| Compound | Case | Theory | Remark | Lower bound on the transition state's imaginary frequency [cm-1] |
|---|---|---|---|---|
| α-cristobalite SiO$_{2}$ cut along the (101) plane and hydroxylated to 4.9 Q³ Si–OH groups per nm² | etch step (*CH2)(*O)2SiF + HF(g) + HF(g) → (*CH2)(*O)SiF2 + *OH + HF(g) (HF breaking the Si-O back bond, with a second HF as the proton's relay; CH2 in place of one of the site's O neighbours), cell area 1.63 nm² | r²SCAN+rVV10 | - | 229 |
| silicon (100) surface in the 2×1 reconstruction with one fluorine atom at each end of every dimer | etch step F2(g) → F (on a further Si and a further Si) + F (on a further Si), with the surface's Si-Si parted (the first reaction of F2 near the Si-O back bond of (*O)2(*SiF)SiF; O inserted in two of its back bonds), cell area 1.18 nm² | r²SCAN+rVV10 | the saddle may be that of another motion; so low a frequency is only rough | 71 |